[PBEsol ΔSCF on r2SCAN+rVV10 geometries] clean (10-10) surface of AlN, F atom (bonded to C, and to Al of the surface; F-C 1.50 Å, F-surface Al 1.95 Å) of intact adsorbed hexafluoroacetylacetone (enol), coverage 1.08 per nm² (remark: not checked against measurements; at best metastable, as a reacted form is lower): F 1s XPS chemical shift from F in the 1.32 Å F–C bond of gas-phase hexafluoroacetylacetone (Hhfac) = -1.63 eV
[HSE06 ΔSCF on r2SCAN+rVV10 geometries] bare, unpassivated amorphous Al2O3, F atom (bonded to Al of the surface) of reacted WF6 (split into F5W (on Al and O) and F (on Al)), coverage 0.90 per nm² (remark: not checked against measurements; one small patch, and a learned potential made the glass; other products may be lower): F 1s binding energy shift relative to F bonded to W in gas-phase WF6 = -3.01 eV
[PBEsol ΔSCF on r2SCAN+rVV10 geometries] fluorinated m-HfO2(-111) slab with 18.3 F atoms per nm² of surface, F atom (in a molecule with no bond to the surface; bonded to Cl; F-Cl 1.60 Å) of intact adsorbed ClF3, coverage 0.76 per nm² (remark: not checked against measurements; the surface is metastable, as it has a lower form; partly dissociated, with a bond stretched by over 18%; a bond of the surface opens; less sure, as electrons probably drifted into a level that the hole pulls down): F 1s core-electron binding energy shift (ΔCEBE) from F attached to Cl by a bond of 1.61 Å in gaseous ClF3 = -0.37 eV
[HSE06 ΔSCF on r2SCAN+rVV10 geometries] clean monoclinic ZrO2(-111) surface, F atom (bonded to C, and to Zr of the surface) of intact adsorbed CF4, coverage 0.75 per nm² (remark: not checked against measurements): F 1s binding energy shift relative to F bonded to C in gas-phase CF4 = -0.60 eV
[PBEsol ΔSCF on r2SCAN+rVV10 geometries] clean (0001) surface of β-Si3N4, F atom (bonded to Si of the surface; F-surface Si 1.59 Å; one of 3 alike) of reacted SF6 (split into F2S (on N) and 4 × F (on Si)), coverage 0.67 per nm² (remark: not checked against measurements; the surface is metastable, as it has a lower form; other products may be lower): F 1s binding energy shift relative to F bonded to S in gas-phase SF6 = -3.32 eV
[r2SCAN ΔSCF on r2SCAN+rVV10 geometries] bare Rh(111), F atom (in F5W; bonded to W; F-W 1.89 Å) of the adsorbed product of the step WF6 → WF5* + F*, coverage 1.01 per nm² (remark: not checked against measurements; the product may have lower forms; a charge-transfer final state, so the main line may lie higher): ΔBE(F 1s) vs. F bonded to W in WF6(g) (adsorbate-free surface work function Φ added) = -5.00 eV, electronic relaxation part of the work-function-corrected fluorine 1s XPS shift vs. F attached to W in WF6 vapour (Φ of the adsorbate-free surface added) = -2.67 eV
[r2SCAN ΔSCF on r2SCAN+rVV10 geometries] pristine Mo(110), F atom (bonded to 3 Mo of the surface; one of 4 alike) of reacted SF4 (split into S (on Mo) and 4 × F (on Mo)), coverage 0.89 per nm² (remark: not checked against measurements; other products may be lower): ΔEB(F 1s) + Φ(adsorbate-free surface), relative to the average over 4 F bonded to S in gaseous SF4 = -4.60 eV, initial-state part of the F 1s shift (relative to F bonded to S in gaseous SF4, a mean over 4 such atoms, after adding the adsorbate-free surface's work function) = -0.90 eV, final-state (screening) part of the F 1s shift (relative to F bonded to S in gaseous SF4, a mean over 4 such atoms, after adding the adsorbate-free surface's work function) = -3.70 eV
[r2SCAN ΔSCF on r2SCAN+rVV10 geometries] 4H-SiC(0001) surface with one OH bonded to each topmost Si atom, F atom (in F5W; bonded to W) of the adsorbed product of the step O-H* + WF6 → O-WF5* + HF, coverage 1.02 per nm² (remark: not checked against measurements; an idealized termination; the product may have lower forms; less sure, as electrons probably drifted into a level that the hole pulls down): F 1s binding energy shift relative to F bonded to W in gas-phase WF6 = -3.40 eV, core-hole screening part of the F 1s CLS relative to F bonded to W in an isolated WF6 molecule = -1.60 eV
[PBEsol ΔSCF on r2SCAN+rVV10 geometries] bare hexagonal La2O3(0001), F atom (in ClF; bonded to Cl) of reacted ClF3 (split into ClF (on La) and 2 × F (on La)), coverage 0.83 per nm² (remark: not checked against measurements; other products may be lower; a little less sure, as it converged slowly): EB(F 1s) minus mean EB of the 3 F bonded to Cl in gaseous ClF3 = -3.62 eV
[r2SCAN ΔSCF on r2SCAN+rVV10 geometries] pristine Co(0001), F atom (in F5W; bonded to W, and to Co of the surface; F-W 1.95 Å, F-surface Co 2.14 Å; one of 2 alike) of the adsorbed product of the step WF6 → WF5* + F*, coverage 1.19 per nm² (remark: not checked against measurements; the product may have lower forms): ΔBE(F 1s) vs. F bonded to W in WF6(g) (adsorbate-free surface work function Φ added) = -4.05 eV, F 1s BE shift, initial-state part (adsorbate-free surface WF added, reference: F bonded to W in gas-phase WF6) = -1.17 eV, electronic relaxation part of the work-function-corrected fluorine 1s XPS shift vs. F attached to W in WF6 vapour (Φ of the adsorbate-free surface added) = -2.88 eV
[all-electron r2SCAN ΔSCF on r2SCAN+rVV10 geometries] gaseous trifluoroacetic acid (CF3COOH), F atom (bonded to C; one of 3 alike), isolated molecule: F 1s binding energy shift relative to F bonded to H in gas-phase HF = 0.27 eV
[r2SCAN ΔSCF on r2SCAN+rVV10 geometries] Ir(111) surface with a 1/4 ML (2×2) oxygen overlayer in fcc hollow sites, F atom (bonded to Ir of the surface) of reacted hexafluorobutadiene (split into F (on Ir) and C4F5 (on Ir and O)), coverage 0.98 per nm² (remark: not checked against measurements; other products may be lower): EB(F 1s) plus adsorbate-free surface work function, minus EB of F bonded to C in gaseous C4F6 (F–C 1.31 Å) = -7.02 eV, initial-state part of the F 1s shift (relative to F bonded to C in gaseous C4F6, F-C 1.31 Å, after adding the adsorbate-free surface's work function) = -2.99 eV, final-state (screening) part of the F 1s shift (relative to F bonded to C in gaseous C4F6, F-C 1.31 Å, after adding the adsorbate-free surface's work function) = -4.03 eV